crystal & system & theory & ECN(Ti) & mean bond length of titanium atoms [angstrom] & ECN(Hf) & mean bond length of hafnium atoms [angstrom] & ECN(Zr) & mean bond length of zirconium atoms [angstrom] \\
\hline
monoclinic (P21/c) Hf0.5Zr0.5O2 with Ti on 6.25% of the cation sites & clamped to the polar phase's (001) plane at 0% biaxial strain, in its own lowest orientation, one quasi-random Hf15Zr15Ti2O64 cell & r2SCAN+rVV10 & 5.9 & 2.016 & 6.8 & 2.127 & 6.7 & 2.137 \\